{"compound": "amorphous SiO2 film surface with an areal OH density of 4.1/nm²", "system": "reaction O-[C4H12NSi]* + Hf(OiPr)4 → O-Hf(OiPr)3* + [C4H12NSi]OiPr (Hf(OiPr)4 = tetraisopropoxohafnium) at a full inhibitor layer of bis(dimethylamino)dimethylsilane (bound by SiMe2(NMe2)2 + H* → SiC4H12N* + C2H7N; 2.1 per nm²), less one molecule per cell,, surface cell area 1.45 nm², p = 10 Pa", "method": "transition-state theory on optB88-vdW//r²SCAN+rVV10", "remark": "not checked against measurements; an unconfirmed saddle; crowded by its periodic images; one patch of a glass that a learned potential made; the reference layer relaxed to a lower form; the slab has a lower form; with estimated vibrations", "log10 of the rate constant of the reaction from the adsorbed state in s⁻¹ (250 °C)": -4.8}